First-principles data

Ta$_{3}$Mo$_{2}$ in I4/mmm
functional: GGA-PBEsol
bulk modulus: 237 GPa

LaPrPt$_{10}$ in Immm
functional: PET-OMat-S (machine-learned potential)
bulk modulus: 175 GPa

Y2Se3 in R-3c
functional: B3PW91
bulk modulus: 63 GPa

CuNiSn4 in P4/mmm
functional: GGA-PBEsol
bulk modulus: 84 GPa

HfVTa4Nb4 in P-1
functional: GGA-PBEsol
bulk modulus: 182 GPa

MoW$_{2}$N$_{3}$ in R32
functional: GGA-PBEsol
bulk modulus: 397 GPa

BaAuSn in P6$_{3}$/mmc
functional: GGA-PBEsol
bulk modulus: 47 GPa

EuPtAgGe$_{2}$ in I$\bar{4}$m2
functional: HSE
remark: not the ground state
bulk modulus: 87 GPa

Ca2TaN3 in C2/c
functional: PET-OMat-S+D3(BJ) (machine-learned potential)
bulk modulus: 126 GPa

AlNb$_{2}$MoW$_{2}$ in C2/m
functional: r²SCAN
bulk modulus: 221 GPa

Rb$_{5}$LiO$_{6}$ in Imm2
functional: GGA-PBEsol
bulk modulus: 25 GPa

Nb$_{4}$CuSn in I422
functional: SevenNet-0 (machine-learned potential)
bulk modulus: 196 GPa

WMnCrAl in F$\bar{4}$3m
functional: MACE-MPA-0 (machine-learned potential)
bulk modulus: 209 GPa

YNiSi in P-6m2
functional: SevenNet-l3i5 (machine-learned potential)
remark: doubtful: it relaxed to a cell whose proportions differ from the given one's by over 8%
bulk modulus: 100 GPa

CdYAuGa in F$\bar{4}$3m
functional: GGA-PBEsol
bulk modulus: 90 GPa

KPtO$_{6}$I in P312
functional: MACE-MPA-0+D3(BJ) (machine-learned potential)
bulk modulus: 53 GPa